Within r2SCAN+rVV10, the etch step (*O)3Si(OCH3) + HF(g) → (*O)2SiF(OCH3) + *OH (HF breaking the Si-O back bond) on α-cristobalite SiO2(101) with 4.9 × 10¹⁴ OCH3 cm⁻² (1.63 nm² cell) is found to have a Si-F distance at the transition state (a bond that the reaction forms) of 1.96 Å, a O-H distance at the transition state (a bond that the reaction forms) of 1.09 Å, a F-H distance at the transition state (a bond that the reaction breaks) of 1.28 Å, a Si-O distance at the transition state (a bond that the reaction breaks) of 1.78 Å and a lower bound on the transition state's imaginary frequency of 459 cm-1.